Ti₂N (P4₂/mnm), vacancy-mediated Mn diffusion, substitutional on the Ti site, paired with V_Ti | RPBE on r2SCAN geometries (remark: the same calculation in r2SCAN missed its lab check) | activation energy for diffusion with a frozen-in vacancy concentration: 1.88 eV
gaseous AlCl(PH3), name: chloro(phosphine)aluminium | ωB97X-D3(BJ) | charge on the Al atom from Hirshfeld population analysis (HPA): 0.18 e | charge on the Cl atom from Hirshfeld population analysis (HPA): -0.27 e | Hirshfeld charge on PH3: 0.10 e
gaseous NiH(OH)Cl2 | r2SCAN-D4//ωB97X-D3(BJ) (remark: spin-contaminated; a species has a lower, rearranged form) | singlet–triplet splitting E(T) − E(S): 6.1 kJ mol⁻¹
hydroxylated monoclinic ZrO₂(-111) facet bearing 4.5 bridging OH groups per square nanometer, reaction Ru(tmm)(CO)3 → Ru(tmm)(CO)2* + CO (Ru(tmm)(CO)3 = tricarbonyl(trimethylenemethane)ruthenium) at a full inhibitor layer of trimethoxy(propyl)silane (bound by Si(nPr)(OMe)3 + H* → SiC5H13O2* + CH4O; 2.3 per nm²), lateral cell area: 1.33 nm² | HSE06-D3(BJ)//r2SCAN+rVV10 (remark: not checked against measurements; from a constrained structure, not a true saddle) | saddle-point energy relative to the isolated reactants: 5.05 eV | ΔE‡ (from the adsorbed state): 5.63 eV | transition-state destabilization by the inhibitor (positive if raised), inhibited minus uninhibited surface at their respective best sites: 4.34 eV
surface reaction BHOCH(CH₂N(CH₃)₂)(CH₃)(ads) → dmap(ads) + BH(ads) on Ni(111), dmap: 1-dimethylamino-2-propoxide | RPBE//rev-vdW-DF2 (remark: not checked against measurements) | reaction energy E_rxn, non-interacting separate adsorbates: 0.76 eV
C at the Σ5 (001) twist boundary in face-centred cubic Cu, Γ = 1/0.64 atoms/nm² | DFT-PBEsol (remark: the same calculation in r2SCAN missed its lab check) | segregation energy from interstitial solution in bulk copper to the energetically most favourable site (negative if bound): -0.91 eV
Si (Fd-3m), ordered alloy with Sn on 1 of 8 Si sites, neutral Si7Sn cell of symmetry P-43m, in tension along [111], other stresses relaxed | DFT-PBEsol | σ_true at 1% tensile strain: 1.52 GPa | σ_true at 2.5% tensile strain: 3.75 GPa | σ_true at 5% tensile strain: 7.26 GPa | σ_true at 7.5% tensile strain: 10.4 GPa | σ_true at 10% tensile strain: 13.2 GPa | σ_true at 12.5% tensile strain: 15.4 GPa
the reaction N(CH3)3* → CH3N(CH2)CH3* + H* on Al-terminated γ-TiAl(110) | rev-vdW-DF2 (remark: this method missed its lab check) | ETS − EIS, with the adsorbed reactant as initial state: 1.58 eV | apparent activation energy relative to the gas-phase reactant: 0.52 eV
the reaction CHCCH* → CHCC* + H* on Mo(111) | rev-vdW-DF2 (remark: not checked against measurements) | reaction energy E_rxn, non-interacting separate adsorbates: -0.24 eV
hydrogen interstitial at the coincident-site interface joining B20 CoSi(001) to the N-terminated TiN(111) face, one impurity atom per 1.15 nm², near-coincidence match of 6:15 surface cells, in-plane rotation 0°, misfit accommodated by straining TiN 1.5% and -2.4% | RPBE (remark: not checked against measurements; an idealized interface, with no sites tried inside the TiN; the host has moments that may be an artifact; the interface was relaxed in a higher electronic state) | E_seg at the most stable site, relative to a bulk CoSi interstitial site (negative = bound): -0.86 eV
pair of neutral O and Ru atoms in vacuum, lowest electronic state found, head-on collision, vs. center-of-mass energy | scalar-relativistic MP2 (remark: not checked against measurements) | minimum interatomic separation R_min in a collision at 1000 eV: 0.4427 Å
Ni₅Al₃ (Cmmm), Al randomly substituted for Ni, 6.2 defects per 100 lattice sites, i.e. 10% of the Ni sublattice | DFT-PBEsol | calculated density: 6.38 g/cm^3 | volumetric strain with respect to the ideal crystal with an equal number of sites (error bar of at least 0.5 percentage points): 3.5 %
interstitial H in non-crystalline In-Ga oxide of metal ratio In:Ga = 1:2, OH species in charge state -1, O–Ga bond length 1.95 Å, O–In bond length 2.29 Å, nonbonded H···O 2.1 Å to the next O | DFT (r2SCAN) (remark: a learned potential made the glass; this method's wavenumbers just missed their lab check) | O-H stretching frequency in the harmonic approximation: 3635 cm⁻¹ | O–H bond length: 0.972 Å | H Bader charge: 0.59 e
zinc-blende SiC, interstitial N atom (Nᵢ), 3C polytype, charge 0, spin 1/2, about C2v symmetry, nucleus: N with 1 C at 1.38 Å and 2 Si at 1.70 Å, part of the defect, 1.38 Å from the atom with the most spin | DD-PBE0 on HSE06 geometries | isotropic hyperfine parameter A_iso of ¹⁴N: -2.48 MHz | ¹⁴N anisotropic hyperfine constant b (A∥ = a + 2b): 4.32 MHz | e²Qq/h (¹⁴N): -4.28 MHz | N↑ − N↓ in the atom's Voronoi cell: 0.069 electrons
Cu atom inserted into amorphous HfAl₂O₅, q = +2, average of the lowest-energy sites of the cells | DFT (r2SCAN) (remark: this method missed its lab check; a learned potential made the glass) | shortest Cu–X distance (X = any atom): 1.94 Å
splitting of CH(g) into atomic carbon and atomic hydrogen | PBE0-D3(BJ)//ωB97X-D3(BJ) (remark: not checked against measurements) | 0 K bond dissociation energy: 3.41 eV
W (110), bare, reaction Ru(EtCp)2 → C14H17Ru* + H* (by C-H scission; Ru(EtCp)2 = bis(ethylcyclopentadienyl)ruthenium) at a full inhibitor layer of butylphosphonic acid (bound by BuPO3H2 → PC4H10O3* + ½ H2; 5.4 per nm²), 1.48 nm² slab cell, gas phase at 10 Pa | transition-state theory on rev-vdW-DF2//r2SCAN+rVV10 (remark: not checked against measurements; a structure isn't fully relaxed; from a constrained structure, not a true saddle; the final products' energy is unknown; the inhibitors move aside, over an unknown barrier; with estimated vibrations) | log10(net TOF / s⁻¹) at 150 °C, without competing reactions: -70.3 | log10(net TOF / s⁻¹) at 250 °C, without competing reactions: -57.3 | log10(net TOF / s⁻¹) at 350 °C, without competing reactions: -48.3
reaction Co(acac)3(g) + 2 SiH4(g) → CoSi2(s) + 2 CH3CCH(g) + 3 CH2CO(g) + 3 CO(g) + 15/2 H2(g), acac: acetylacetonate | r2SCAN+rVV10//rev-vdW-DF2 (remark: this method missed its lab check, putting depositions too far uphill) | reaction energy (electronic): 13.39 eV | ΔG_rxn (200 °C, each gas at 1 bar): 2.96 eV | ΔG_rxn (300 °C, each gas at 1 bar): 1.12 eV | ΔG_rxn (400 °C, each gas at 1 bar): -0.73 eV
O₂* on PF₃-precovered Ir(111), 2.9 PF₃ nm⁻², simulation cell of 1.03 nm² in the surface plane | rev-vdW-DF2 (remark: this method missed its lab check on clean surfaces) | Ead (negative = bound): -1.55 eV | coverage-induced change in adsorption energy from the clean surface (positive if weaker): 0.04 eV
Al (Fm-3m), (111) cleavage with La replacing Al atoms at the fracture plane, La coverage 3.63 atoms nm⁻² or 1 per 4 primitive 1×1 cells, no net cell charge, cleavage through a 2.30 Å interlayer gap | RPBE on rescaled r2SCAN geometries (remark: not checked against measurements; the guests by themselves already part the crystal) | energy per unit cross-sectional area to cleave into two relaxed surfaces: 0.841 J/m2
the gas-phase dissociation GeH3(NEt2) → GeH3 + NEt2 | ωB97M-V//ωB97X-D3(BJ) (remark: not checked against measurements) | 0 K bond dissociation energy: 2.92 eV
InGaZnO₄ in the amorphous phase, In atom (bonded to 5 O; 3.05 Å from the defect) at an O vacancy holding two H (charge 0; as two H on metals; the missing O was bonded to 2 Ga and 1 Zn; nearest metals Ga at 1.9 Å, Zn at 2.1 Å, Ga at 2.5 Å, Ga at 3.1 Å and Zn at 3.4 Å) | LAK on r2SCAN geometries (remark: such values missed their lab check, which had only other elements; a learned potential made the glass) | C_Q (e²qQ/h) of ¹¹⁵In: 132 MHz
reaction SiH₂(OH)-SiH₂OH + F⁻ (Si-Si cleavage, aqueous, Si cluster model), with 3 extra explicit water molecules and 1 M etchant, via an associative route | ωB97M-V/C-PCM//B3LYP-D4 (remark: this method missed its lab check; the change with temperature is unreliable) | decadic logarithm of the Eyring–Polanyi rate per bond in s⁻¹ at 80 °C with etchant at 1 mol dm⁻³: 3.5
Ti interstitial inside the layer of free-standing monolayer 1T-HfS₂ | hybrid DFT (HSE06) (remark: depends on the cell's size; the same atoms are lower as another defect; not checked against measurements) | neutral-defect formation energy with μ_Ti from hcp Ti: 1.63 eV